Simulation summary

Within r2SCAN with semicore states, an O atom (bonded to 3 In and 1 Zn at 1.94 to 2.18 Å) in InGaZnO₄ (amorphous, low density, 5.53 g/cm³) (defect-free, quenched sample 8) (remark: such values missed their lab check; a learned potential made the glass) is found to have a ¹⁷O quadrupolar coupling constant C_Q of -2.36 MHz.